DFT results

HSE06 run on monoclinic HfO2 (P21/c), Co on Hf's site, net spin 3 μB at charge +2 and 2 μB at charge +1, in a metastable form at charge +2 (remark: the same atoms are lower as another defect; the spin is unsure; from an extrapolated curve; such values missed their lab check) finished: relaxation energy (charge +2, from the geometry of charge +1) = 0.95 eV, Huang Rhys factor (charge +2, from the geometry of charge +1) = 30